Relaxed structures from a DFT study of interstitial O at the coincidence interface of tetragonal MoSi2(110) with Ru(0001)

They can include metastable forms and reference structures, such as a clean host or a free molecule. Learned potentials proposed many of the starting structures, and made any amorphous part.

A periodic cell (Mo42ORu76Si84), relaxed in r2SCAN with the first 40 atoms held:
203
Lattice="11.2827 3.9183 0 2.2264 11.755 0 -0.1415 0.4858 22.0889" pbc="T T T"
Ru 4.517 6.763 18.339
Ru 7.718 11.385 18.328
Ru 2.118 11.882 18.348
Ru 8.414 4.146 18.404
Ru 5.794 4.339 18.433
Ru 3.049 4.601 18.406
Ru 10.044 6.391 18.44
Ru 10.327 11.201 18.42
Ru 9.198 13.716 18.431
Ru 4.152 2.087 18.53
Ru 1.459 2.294 18.458
Ru 1.868 7.049 18.457
Ru 11.603 8.72 18.48
Ru 8.821 8.961 18.473
Ru 7.291 6.722 18.571
Ru 6.128 9.218 18.63
Ru 3.401 9.275 18.559
Ru 4.854 11.588 18.589
Ru 11.992 13.379 18.613
Si 0.218 2.161 20.59
Si 4.746 4.825 20.564
Si 9.343 4.796 20.554
Si 2.537 6.048 20.6
Si 4.74 10 20.601
Si 9.266 10.03 20.606
Si 9.257 12.56 20.561
Mo 2.497 3.477 20.746
Mo 4.809 7.426 20.72
Si 2.464 8.647 20.668
Si 7.117 8.63 20.689
Mo 2.495 11.251 20.725
Mo 6.958 11.342 20.727
Mo 11.532 11.267 20.733
Si 4.717 12.712 20.682
Si 4.84 2.19 20.785
Mo 7.038 3.479 20.784
Si 7.064 5.976 20.786
Mo 9.29 7.379 20.767
Si 11.446 14.008 20.783
Si 11.501 8.676 20.881
Si 3.801 6.245 0.831
Si 6.024 10.155 0.833
Si 3.758 11.447 0.844
Si 8.269 11.459 0.833
Si 1.529 2.316 0.865
Si 6.072 2.328 0.894
Si 3.789 3.622 0.855
Si 8.315 3.618 0.864
Mo 1.542 4.934 0.877
Mo 6.04 4.935 0.881
Mo 10.571 4.92 0.881
Si 8.316 6.234 0.879
Si 1.515 7.534 0.858
Si 6.041 7.543 0.859
Si 10.53 7.526 0.912
Mo 3.782 8.838 0.858
Mo 8.286 8.859 0.864
Si 10.553 10.156 0.853
Mo 10.541 12.746 0.87
Mo 6.01 12.771 0.868
Si 12.814 14.067 0.871
Si 0.404 1.639 3.122
Mo 2.669 2.958 3.127
Mo 7.189 2.957 3.129
Si 4.932 4.269 3.131
Si 9.457 4.266 3.125
Si 2.658 5.566 3.129
Si 7.166 5.562 3.121
Mo 4.917 6.874 3.123
Mo 9.433 6.876 3.131
Si 2.669 8.186 3.112
Si 7.179 8.191 3.112
Si 11.707 8.189 3.129
Si 4.898 9.479 3.106
Si 9.418 9.487 3.116
Mo 2.649 10.788 3.124
Mo 7.161 10.796 3.107
Mo 11.684 10.791 3.124
Si 4.909 12.103 3.122
Si 9.428 12.104 3.115
Si 7.142 13.4 3.124
Si 11.664 13.395 3.117
Si 1.556 2.3 5.388
Si 6.076 2.302 5.393
Si 3.787 3.595 5.393
Si 8.313 3.593 5.387
Mo 1.543 4.904 5.379
Mo 6.056 4.907 5.378
Mo 10.58 4.898 5.377
Si 3.802 6.217 5.377
Si 8.324 6.208 5.381
Si 1.526 7.513 5.376
Si 6.035 7.508 5.378
Si 10.56 7.503 5.387
Mo 3.787 8.821 5.373
Mo 8.31 8.816 5.362
Si 6.044 10.131 5.352
Si 10.575 10.137 5.385
Si 3.772 11.429 5.389
Si 8.294 11.433 5.351
Mo 10.552 12.743 5.368
Mo 6.029 12.75 5.372
Si 12.823 14.052 5.386
Mo 7.177 10.76 7.487
Mo 2.672 2.952 7.642
Mo 7.203 2.954 7.635
Si 4.941 4.248 7.644
Si 7.197 5.532 7.649
Mo 4.918 6.846 7.639
Mo 9.462 6.82 7.619
Si 7.209 8.166 7.6
Si 11.704 8.151 7.633
Si 4.943 9.476 7.642
Si 9.43 9.456 7.624
Mo 2.656 10.765 7.644
Mo 11.709 10.766 7.621
Si 9.399 12.07 7.642
Si 7.151 13.404 7.638
Si 11.654 13.363 7.623
Si 0.429 1.619 7.664
Si 9.469 4.231 7.667
Si 2.662 5.55 7.672
Si 2.674 8.17 7.661
Si 4.903 12.1 7.66
O 6.89 11.178 9.59
Si 6.155 7.406 9.711
Mo 8.403 8.681 9.834
Si 10.609 10.101 9.764
Mo 10.501 12.665 9.832
Si 8.343 13.936 9.834
Si 12.751 13.972 9.821
Si 3.853 3.705 9.942
Mo 10.634 4.828 9.888
Mo 1.517 4.859 9.881
Mo 6.072 4.9 9.864
Si 10.535 7.487 9.864
Mo 3.845 8.822 9.862
Si 3.822 11.355 9.941
Mo 5.93 12.984 9.95
Si 1.504 2.311 10.016
Si 8.318 3.604 10.013
Si 3.78 6.258 9.999
Si 8.363 6.103 10.056
Si 1.558 7.458 10.084
Si 6.147 9.751 10.336
Si 8.493 11.125 10.297
Ru 5.579 2.861 12.015
Ru 2.868 3.041 12.036
Ru 11.423 7.066 12.008
Ru 4.407 5.288 12.144
Ru 5.935 7.573 12.123
Ru 10.245 9.567 12.073
Ru 2.11 10.253 12.083
Ru 3.619 12.5 12.068
Ru 7.219 5.069 12.208
Ru 8.72 7.301 12.177
Ru 3.221 7.739 12.215
Ru 4.775 10.095 12.193
Ru 11.761 11.92 12.196
Ru 10.579 14.304 12.178
Ru 9.829 4.879 12.284
Ru 1.739 5.576 12.266
Ru 7.567 9.834 12.26
Ru 9.122 12.153 12.267
Ru 6.33 12.306 12.322
Ru 7.277 6.686 14.248
Ru 4.559 6.862 14.24
Ru 11.568 8.707 14.232
Ru 2.167 11.808 14.248
Ru 4.199 2.135 14.286
Ru 1.474 2.329 14.254
Ru 8.452 4.164 14.337
Ru 5.769 4.385 14.279
Ru 2.996 4.576 14.258
Ru 10.048 6.476 14.265
Ru 1.815 7.098 14.341
Ru 8.857 8.896 14.307
Ru 6.073 9.134 14.274
Ru 3.359 9.339 14.284
Ru 10.383 11.148 14.252
Ru 7.633 11.399 14.341
Ru 4.886 11.624 14.305
Ru 11.947 13.476 14.254
Ru 9.138 13.743 14.273
Ru 2.887 3.012 16.348
Ru 9.896 4.877 16.294
Ru 4.447 5.251 16.278
Ru 11.779 11.887 16.35
Ru 9.097 12.113 16.286
Ru 5.597 2.8 16.38
Ru 7.165 5.131 16.386
Ru 1.706 5.487 16.373
Ru 11.462 7.137 16.378
Ru 8.719 7.337 16.364
Ru 5.977 7.556 16.39
Ru 3.266 7.775 16.358
Ru 10.264 9.588 16.383
Ru 7.506 9.777 16.367
Ru 4.783 10.019 16.381
Ru 2.064 10.232 16.379
Ru 6.31 12.292 16.397
Ru 3.591 12.492 16.359
Ru 10.641 14.31 16.376

A slab (Mo42ORu76Si84), relaxed in r2SCAN with the first 40 atoms held:
203
Lattice="11.2827 3.9183 0 2.2264 11.755 0 0 0 32.8" pbc="T T F"
Ru 11.174 4.045 12.641
Ru 4.517 6.763 12.632
Ru 7.718 11.385 12.621
Ru 8.414 4.146 12.697
Ru 5.794 4.339 12.726
Ru 3.049 4.601 12.699
Ru 10.044 6.391 12.733
Ru 10.327 11.201 12.713
Ru 9.198 13.716 12.724
Ru 4.152 2.087 12.823
Ru 1.459 2.294 12.751
Ru 1.868 7.049 12.75
Ru 11.603 8.72 12.773
Ru 8.821 8.961 12.766
Ru 7.291 6.722 12.864
Ru 6.128 9.218 12.923
Ru 3.401 9.275 12.852
Ru 4.854 11.588 12.882
Ru 11.992 13.379 12.906
Si 9.343 4.796 14.847
Si 4.746 4.825 14.857
Si 2.537 6.048 14.893
Si 11.501 6.079 14.883
Si 4.74 10 14.894
Si 9.266 10.03 14.899
Si 9.257 12.56 14.854
Si 2.491 0.957 14.975
Mo 2.497 3.477 15.039
Mo 4.809 7.426 15.013
Si 2.464 8.647 14.961
Si 7.117 8.63 14.982
Mo 2.495 11.251 15.018
Mo 6.958 11.342 15.02
Mo 11.532 11.267 15.026
Si 4.84 2.19 15.078
Mo 7.038 3.479 15.077
Si 7.064 5.976 15.079
Mo 9.29 7.379 15.06
Si 11.446 14.008 15.076
Si 11.501 8.676 15.174
Ru 1.372 0.729 6.511
Ru 5.635 2.796 6.507
Ru 2.915 2.999 6.505
Ru 9.909 4.867 6.518
Ru 7.189 5.071 6.51
Ru 4.447 5.258 6.515
Ru 1.715 5.476 6.504
Ru 11.455 7.127 6.506
Ru 8.716 7.33 6.509
Ru 5.991 7.541 6.51
Ru 3.256 7.749 6.511
Ru 10.263 9.6 6.506
Ru 7.521 9.809 6.509
Ru 4.792 10.016 6.499
Ru 2.057 10.22 6.51
Ru 11.8 11.878 6.505
Ru 9.079 12.08 6.518
Ru 6.333 12.277 6.51
Ru 10.61 14.334 6.508
Ru 4.211 2.101 8.541
Ru 1.479 2.312 8.54
Ru 11.229 3.955 8.535
Ru 8.477 4.163 8.547
Ru 5.771 4.367 8.541
Ru 3.005 4.572 8.527
Ru 10.03 6.458 8.531
Ru 7.293 6.657 8.547
Ru 4.568 6.859 8.534
Ru 1.827 7.06 8.541
Ru 11.568 8.707 8.527
Ru 8.835 8.914 8.539
Ru 6.091 9.121 8.54
Ru 3.371 9.335 8.532
Ru 10.39 11.171 8.528
Ru 7.628 11.384 8.539
Ru 4.909 11.585 8.538
Ru 11.926 13.449 8.547
Ru 9.183 13.671 8.54
Ru 1.383 0.716 10.646
Ru 2.902 2.999 10.631
Ru 9.895 4.87 10.579
Ru 4.45 5.242 10.569
Ru 8.72 7.341 10.645
Ru 3.259 7.77 10.639
Ru 7.504 9.788 10.649
Ru 11.8 11.869 10.638
Ru 9.089 12.091 10.573
Ru 5.611 2.781 10.662
Ru 7.18 5.116 10.667
Ru 1.713 5.489 10.664
Ru 11.46 7.13 10.671
Ru 5.987 7.553 10.669
Ru 10.257 9.593 10.675
Ru 4.79 10.015 10.657
Ru 2.063 10.216 10.676
Ru 6.318 12.281 10.669
Ru 10.644 14.311 10.664
Si 3.641 4.12 17.242
Si 8.166 4.116 17.249
Si 3.655 6.746 17.22
Si 5.894 8.042 17.247
Si 5.879 10.654 17.226
Si 10.404 10.655 17.244
Si 3.61 11.944 17.231
Si 8.12 11.956 17.226
Si 12.649 11.95 17.247
Mo 3.637 1.514 17.258
Si 1.382 2.815 17.252
Si 5.926 2.827 17.281
Mo 1.394 5.432 17.266
Mo 5.893 5.433 17.271
Mo 10.423 5.419 17.274
Si 8.168 6.734 17.265
Si 10.381 8.026 17.299
Mo 3.636 9.338 17.253
Mo 8.138 9.358 17.257
Mo 10.392 13.244 17.264
Si 12.667 14.566 17.259
Si 4.763 2.154 19.518
Mo 2.516 3.468 19.521
Mo 7.035 3.465 19.526
Si 4.779 4.781 19.52
Si 9.301 4.775 19.516
Si 2.505 6.078 19.525
Si 7.013 6.073 19.514
Si 11.533 6.068 19.512
Mo 4.765 7.387 19.524
Mo 9.278 7.388 19.528
Si 2.515 8.696 19.508
Si 7.027 8.704 19.512
Si 11.553 8.701 19.52
Si 4.747 9.991 19.509
Si 9.26 9.996 19.519
Mo 2.497 11.298 19.523
Mo 7.009 11.306 19.517
Mo 11.528 11.303 19.524
Si 4.756 12.613 19.518
Si 9.274 12.613 19.521
Si 11.51 13.904 19.512
Mo 3.652 1.502 21.781
Si 1.396 2.819 21.776
Si 5.911 2.817 21.784
Si 3.634 4.117 21.779
Si 8.154 4.114 21.785
Mo 1.38 5.434 21.775
Mo 5.898 5.425 21.778
Mo 10.418 5.42 21.772
Si 3.644 6.741 21.784
Si 8.16 6.733 21.779
Si 5.884 8.034 21.781
Si 10.403 8.034 21.777
Mo 3.63 9.346 21.784
Mo 8.142 9.35 21.783
Si 5.894 10.657 21.778
Si 10.409 10.654 21.785
Si 8.125 11.949 21.779
Si 3.614 11.952 21.785
Si 12.649 11.954 21.787
Mo 10.393 13.261 21.784
Si 12.657 14.571 21.786
Mo 2.509 3.481 24.007
Mo 7.028 3.463 24.03
Mo 4.766 7.388 24.033
Mo 9.291 7.367 24
Si 4.735 9.983 24.043
Mo 2.494 11.306 24.038
Mo 11.528 11.302 24.04
Si 9.288 12.619 24.042
Si 4.751 2.163 24.069
Si 4.785 4.788 24.055
Si 9.303 4.776 24.064
Si 2.494 6.076 24.067
Si 7.013 6.066 24.055
Si 11.525 6.069 24.051
Si 2.518 8.705 24.083
Si 7.045 8.684 24.067
Si 11.554 8.699 24.053
Si 9.265 9.97 24.068
Mo 7.013 11.298 24.068
Si 4.76 12.633 24.07
Si 11.501 13.903 24.082
Mo 3.615 1.572 26.217
Mo 1.38 5.419 26.211
Mo 5.904 5.431 26.207
Mo 10.409 5.437 26.211
Mo 8.163 9.309 26.221
Mo 3.645 9.367 26.236
Mo 10.367 13.248 26.235
Si 1.394 2.834 26.261
Si 5.91 2.843 26.314
Si 3.622 4.128 26.265
Si 8.121 4.093 26.308
Si 8.18 6.744 26.259
Si 3.675 6.765 26.315
Si 5.871 8.026 26.316
Si 10.383 8.025 26.259
Si 5.855 10.642 26.281
Si 10.421 10.654 26.32
Si 12.609 11.936 26.324
Si 3.596 11.97 26.318
Si 8.161 11.973 26.28
Si 12.682 14.597 26.317
O 7.14 11.081 27.444

A slab (Mo42ORu76Si84), relaxed in r2SCAN with the first 40 atoms held:
203
Lattice="11.2827 3.9183 0 2.2264 11.755 0 0 0 32.8" pbc="T T F"
Ru 11.174 4.045 12.641
Ru 4.517 6.763 12.632
Ru 7.718 11.385 12.621
Ru 8.414 4.146 12.697
Ru 5.794 4.339 12.726
Ru 3.049 4.601 12.699
Ru 10.044 6.391 12.733
Ru 10.327 11.201 12.713
Ru 9.198 13.716 12.724
Ru 4.152 2.087 12.823
Ru 1.459 2.294 12.751
Ru 1.868 7.049 12.75
Ru 11.603 8.72 12.773
Ru 8.821 8.961 12.766
Ru 7.291 6.722 12.864
Ru 6.128 9.218 12.923
Ru 3.401 9.275 12.852
Ru 4.854 11.588 12.882
Ru 11.992 13.379 12.906
Si 9.343 4.796 14.847
Si 4.746 4.825 14.857
Si 2.537 6.048 14.893
Si 11.501 6.079 14.883
Si 4.74 10 14.894
Si 9.266 10.03 14.899
Si 9.257 12.56 14.854
Si 2.491 0.957 14.975
Mo 2.497 3.477 15.039
Mo 4.809 7.426 15.013
Si 2.464 8.647 14.961
Si 7.117 8.63 14.982
Mo 2.495 11.251 15.018
Mo 6.958 11.342 15.02
Mo 11.532 11.267 15.026
Si 4.84 2.19 15.078
Mo 7.038 3.479 15.077
Si 7.064 5.976 15.079
Mo 9.29 7.379 15.06
Si 11.446 14.008 15.076
Si 11.501 8.676 15.174
Ru 1.372 0.729 6.511
Ru 5.635 2.796 6.507
Ru 2.915 2.999 6.505
Ru 9.909 4.867 6.518
Ru 7.189 5.071 6.51
Ru 4.447 5.258 6.515
Ru 1.715 5.476 6.504
Ru 11.454 7.127 6.506
Ru 8.716 7.33 6.509
Ru 5.991 7.541 6.51
Ru 3.256 7.749 6.511
Ru 10.263 9.6 6.507
Ru 7.521 9.809 6.509
Ru 4.792 10.016 6.5
Ru 2.057 10.22 6.51
Ru 11.8 11.878 6.505
Ru 9.079 12.08 6.518
Ru 6.333 12.277 6.51
Ru 10.61 14.334 6.508
Ru 4.211 2.101 8.541
Ru 1.479 2.312 8.54
Ru 11.229 3.955 8.535
Ru 8.477 4.163 8.547
Ru 5.771 4.367 8.541
Ru 3.005 4.572 8.527
Ru 10.03 6.458 8.531
Ru 7.293 6.657 8.547
Ru 4.568 6.859 8.534
Ru 1.827 7.06 8.541
Ru 11.568 8.707 8.527
Ru 8.835 8.914 8.539
Ru 6.091 9.121 8.54
Ru 3.371 9.335 8.532
Ru 10.39 11.171 8.528
Ru 7.628 11.384 8.539
Ru 4.909 11.586 8.538
Ru 11.926 13.449 8.547
Ru 9.183 13.671 8.54
Ru 1.383 0.717 10.646
Ru 2.902 2.999 10.631
Ru 9.895 4.87 10.58
Ru 4.45 5.242 10.569
Ru 8.72 7.341 10.645
Ru 3.259 7.77 10.639
Ru 7.504 9.788 10.649
Ru 11.8 11.869 10.638
Ru 9.089 12.091 10.573
Ru 5.611 2.781 10.662
Ru 7.18 5.116 10.666
Ru 1.713 5.489 10.664
Ru 11.46 7.13 10.671
Ru 5.987 7.553 10.669
Ru 10.257 9.593 10.675
Ru 4.789 10.015 10.657
Ru 2.063 10.216 10.676
Ru 6.318 12.281 10.669
Ru 10.644 14.311 10.664
Si 3.64 4.119 17.242
Si 8.166 4.116 17.249
Si 3.654 6.744 17.219
Si 5.894 8.04 17.247
Si 5.879 10.653 17.225
Si 10.403 10.654 17.243
Si 3.609 11.944 17.23
Si 12.648 11.949 17.246
Si 8.12 11.955 17.226
Mo 3.637 1.513 17.259
Si 1.381 2.814 17.252
Si 5.925 2.826 17.281
Mo 1.393 5.431 17.267
Mo 5.893 5.432 17.272
Mo 10.422 5.418 17.275
Si 8.167 6.733 17.266
Si 10.379 8.024 17.3
Mo 3.635 9.337 17.252
Mo 8.137 9.357 17.258
Mo 10.392 13.243 17.264
Si 12.666 14.566 17.258
Si 4.762 2.153 19.517
Mo 2.514 3.466 19.521
Mo 7.035 3.465 19.528
Si 4.779 4.779 19.522
Si 9.298 4.775 19.518
Si 2.503 6.075 19.525
Si 7.012 6.071 19.517
Si 11.53 6.066 19.513
Mo 4.764 7.383 19.523
Mo 9.276 7.385 19.532
Si 2.513 8.694 19.506
Si 7.026 8.701 19.512
Si 11.55 8.698 19.521
Si 4.745 9.988 19.505
Si 9.258 9.994 19.52
Mo 2.492 11.299 19.522
Mo 7.008 11.304 19.519
Mo 11.527 11.299 19.523
Si 4.755 12.611 19.517
Si 9.273 12.611 19.52
Si 11.507 13.902 19.511
Mo 3.648 1.508 21.777
Si 1.392 2.815 21.775
Si 5.911 2.816 21.781
Si 3.633 4.113 21.777
Si 8.151 4.112 21.793
Mo 1.377 5.421 21.779
Mo 5.899 5.42 21.786
Mo 10.411 5.427 21.784
Si 3.642 6.737 21.779
Si 8.157 6.735 21.795
Si 5.879 8.032 21.779
Si 10.398 8.031 21.784
Mo 3.627 9.342 21.771
Mo 8.145 9.338 21.785
Si 5.887 10.654 21.775
Si 10.407 10.652 21.783
Si 3.612 11.947 21.778
Si 8.126 11.95 21.781
Si 12.649 11.949 21.776
Mo 10.389 13.263 21.784
Si 12.656 14.569 21.779
Mo 2.512 3.464 24.011
Mo 4.759 7.386 24.022
Mo 2.492 11.297 24.021
Mo 7.003 11.309 24.02
Mo 11.531 11.293 24.02
Si 4.762 2.154 24.073
Mo 7.038 3.471 24.058
Si 4.775 4.782 24.059
Si 9.312 4.774 24.07
Si 2.489 6.064 24.052
Si 6.996 6.072 24.071
Si 11.533 6.064 24.059
Mo 9.269 7.375 24.058
Si 2.516 8.694 24.057
Si 7.024 8.715 24.064
Si 11.545 8.692 24.074
Si 4.735 9.989 24.057
Si 9.254 9.993 24.064
Si 4.763 12.618 24.05
Si 9.28 12.608 24.064
Si 11.509 13.886 24.064
Mo 3.629 1.514 26.21
Mo 1.395 5.414 26.21
Mo 10.44 5.396 26.221
Mo 5.866 5.45 26.221
Mo 3.625 9.341 26.206
Mo 8.154 9.375 26.223
Mo 10.379 13.226 26.223
Si 1.41 2.814 26.273
Si 8.236 3.9 26.261
Si 3.614 4.113 26.273
Si 3.653 6.723 26.281
Si 8.071 6.945 26.262
Si 5.826 8.042 26.318
Si 10.451 10.616 26.302
Si 5.91 10.662 26.297
Si 12.623 11.938 26.298
Si 3.597 11.959 26.28
Si 8.082 11.985 26.301
Si 12.707 14.559 26.317
Si 5.922 2.828 26.368
Si 10.385 8.018 26.369
O 8.153 5.423 27.137
